Calculated properties

[r2SCAN+rVV10] HgCs2SiTe4 in No. 5: density = 5.17 g/cm³, energy above competing phases = 11 meV/atom, cohesive energy = 2.80 eV/atom
[r2SCAN+U] WZnO4 in No. 2: density = 6.76 g/cm³ [experiment: WZnO4 (P2/c): density = 7.87 g/cm³]
[r2SCAN] Sc4As3Se in No. 221: density = 4.91 g/cm³, energy above competing phases = 8 meV/atom, states at Fermi level = 0.24 per eV per atom
[r2SCAN+rVV10] PaAsSe in No. 129: density = 9.45 g/cm³, energy above competing phases = 29 meV/atom, cohesive energy = 5.53 eV/atom, states at Fermi level = 0.29 per eV per atom
[r2SCAN+rVV10] Sr2SbI in No. 166: density = 4.48 g/cm³, energy above competing phases = 9 meV/atom, cohesive energy = 3.61 eV/atom
[r2SCAN+U] NiKO2 in No. 122: density = 3.63 g/cm³, energy above competing phases = 67 meV/atom
[r2SCAN] Al5CuRe8 in No. 129: density = 14.34 g/cm³, energy above competing phases = 4 meV/atom, cohesive energy = 6.17 eV/atom, states at Fermi level = 0.40 per eV per atom
[r2SCAN] VF2 in No. 205: density = 4.38 g/cm³, energy above competing phases = 15 meV/atom, cohesive energy = 5.17 eV/atom [experiment: VF2 (tetragonal, P42/mnm): density = 3960 kg/m³]
[r2SCAN] Ga2LiGe2 in No. 122: density = 4.90 g/cm³, energy above competing phases = 46 meV/atom, cohesive energy = 3.16 eV/atom, states at Fermi level = 0.34 per eV per atom
[r2SCAN] HfEuLi2F8 in No. 82: density = 5.67 g/cm³, energy above competing phases = -1 meV/atom, cohesive energy = 5.37 eV/atom
[r2SCAN+rVV10] VAgRb2Se4 in No. 70: density = 4.45 g/cm³, energy above competing phases = -27 meV/atom, cohesive energy = 3.58 eV/atom
[r2SCAN] Ta5Nb2 in P6/mmm: density = 13.76 g/cm³, energy above competing phases = 144 meV/atom, cohesive energy = 7.38 eV/atom, states at Fermi level = 0.87 per eV per atom